1. AgCuIn2S4 (space group P-4m2), neutral antisite In on the Cu sublattice, supercell size: 32 atoms, reference: pure elements: r2SCAN+D3(BJ)-ATM (remark: doubtful) formation energy E_f 1.94 eV
2. ScAlO3 (space group Imma): PBEsol average electron effective mass 1.65 m_e
3. C2Hf3N6Zr5 (space group Pm): PET-OMAD-S (machine-learned potential) bulk modulus 237 GPa
4. Janus PtSSe, isolated sheet, 3 ML: PBE+D3(BJ) cleaving energy 0.76 J m⁻²